Computed values

According to PET-OMat-S (machine-learned potential), neutral v_As in SrCaMgPAs [Cmc21, No. 36] (60-atom supercell, referenced to the pure elements) has an E_form of 3.28 eV.
At the MACE-MPA-0 (machine-learned potential) level, neutral v_Pu in PuAl2 [Fd-3m, No. 227] (Pu-rich case, periodic cell with 24 atoms) shows an E_form of 2.35 eV.
According to hybrid DFT (HSE06), neutral v_Ca in Ca2PdAl3 [R-3m, No. 166] (24-atom supercell, referenced to the pure elements) (remark: doubtful: it includes the strain energy of another functional's geometry) has an E_form of 1.94 eV.
According to hybrid DFT (HSE06), neutral v_Ir (next to 11 Ir and 1 Nb) in NbIr8 [I4/mmm, No. 139] (Nb-rich case, periodic cell with 27 atoms) (remark: doubtful: it includes the strain energy of another functional's geometry) has an E_form of 2.71 eV.
According to hybrid DFT (HSE06), neutral P_S in UPS [P4/nmm, No. 129] (24-atom supercell, referenced to the pure elements) (remark: doubtful: it includes the strain energy of another functional's geometry) has an E_form of 1.26 eV.
According to PET-OMat-S (machine-learned potential), a neutral Mo-on-W antisite (next to 12 Co, 1 Nb and 3 W) in NbW2MoCo8 [P3m1] (36-atom cell, from the pure elements) has an E_form of 0.02 eV.
According to DFT (r2SCAN), neutral v_La (site 1 of 2) in La3ZnO6 [Cmc21, No. 36] (40-atom supercell, referenced to the pure elements) (remark: doubtful: a reported test of magnetic order or of stability may not show what is said of it) has an E_form of 13.65 eV.
According to DFT (LDA), a neutral Y-on-Li antisite (site 2 of 2) in Li2YScSe4 [P2/m] (32-atom cell, from the pure elements) (remark: doubtful: it includes the strain energy of another functional's geometry) has an E_form of -1.16 eV.
According to GAM, neutral v_Si (next to 9 Si, 4 Ti and 1 W) in Ti3WSi8 [C222, No. 21] (24-atom supercell, referenced to the pure elements) has an E_form of 4.98 eV.
At the rVV10 level, a neutral Bi-on-Se antisite (6-fold site) in Bi2Sb2Se3Te3 [C2/m] (30-atom cell, from the pure elements) shows an E_form of 1.58 eV.
According to r²SCAN+D3(BJ), neutral Va_S (site 5 of 6) in WVS3Te [P3m1, No. 156] (36-atom supercell, referenced to the pure elements) (remark: doubtful: it includes the strain energy of another functional's geometry) has an E_form of 1.38 eV.
According to DFT (LDA), neutral v_Al (site 1 of 2) in Y3AlO6 [R-3, No. 148] (40-atom supercell, referenced to the pure elements) (remark: doubtful: it includes the strain energy of another functional's geometry) has an E_form of 13.06 eV.
At the hybrid DFT (HSE06) level, neutral v_N (next to 4 W) in Ta2W3MoN6 [P3m1, No. 156] (48-atom supercell, referenced to the pure elements) (remark: doubtful: it includes the strain energy of another functional's geometry) shows an E_form of 0.43 eV.
At the hybrid DFT (HSE06) level, neutral C_i in Ni2Cu3Al3 [P-62m, No. 189] (24-atom supercell, referenced to the pure elements) (remark: doubtful: it includes the strain energy of another functional's geometry) shows an E_form of 2.79 eV.
At the PET-MAD-S 1.6+D3(BJ) (machine-learned potential) level, neutral v_Sr in SrRh2P2 [P3221, No. 154] (30-atom supercell, referenced to the pure elements) shows an E_form of 3.81 eV.
At the r²SCAN+D3(BJ) level, a neutral F vacancy in K3NaP2O6F2 [P-3m1] (42-atom cell, from the pure elements) shows an E_form of 5.59 eV.